First-principles data

r2SCAN+D4 gives the (110) surface of Ca2AuN in Cmcm (3.4 Å film) (remark: doubtful: it includes the strain energy of another functional's geometry) a γ_surf of 0.95 J/m2.

HISS gives the (010) surface of RbCaBrI2 in P2_1/m (6.9 Å film) a calculated energy gap of 4.74 eV.

mBEEF predicts that AlGa4P2As3 in Cm has a directionally averaged hole effective mass (harmonic mean) of 0.207 m₀.

r2SCAN+rVV10 predicts that the Li_Mg defect in Mg4NiCu in P4/mcc (6.25% Li) has a D(E) averaged from about 0.4 eV below to about 0.4 eV above E_F of 0.390 states/eV per atom.